compound	case	method	remark	net spin on the atom (in its Voronoi cell) [electrons]
monoclinic hafnium oxide	Ti$_{Hf}$–N$_{i}$ center, charge 0, spin 1/2, about C1 symmetry, nucleus: Hf with 6 O at 2.03 to 2.25 Å and 1 N at 2.24 Å, 2.24 Å from the atom with the most spin	DD-PBE0 on HSE06 geometries	this charge is never the stable one	0.006
gallium phosphide (GaP)	Si$_{Ga}$–V$_{Ga}$ center, charge 0, spin 1, about Cs symmetry, nucleus: Ga with 4 P at 2.35 to 2.38 Å, 2.35 Å from the atom with the most spin, mean of 2 alike	PBEsol on HSE06 geometries	-	0.014
germanium (Ge)	Ga$_{Ge}$–V$_{Ge}$ center, at the measured lattice, charge -2, spin 1/2, about Cs symmetry, nucleus: Ge with 4 Ge at 2.45 to 2.51 Å, 4.47 Å from the atom with the most spin, mean of 2 alike	DD-PBE0 on HSE06 geometries	probably depends on the cell's size; sensitive to the k-mesh	0.012
rutile tin dioxide	N$_{O}$–N$_{O}$ center, charge 0, spin 1, about C2h symmetry, nucleus: Sn with 6 O at 2.06 to 2.07 Å, 3.79 Å from the atom with the most spin, mean of 4 alike	DD-PBE0 on HSE06 geometries	-	0.000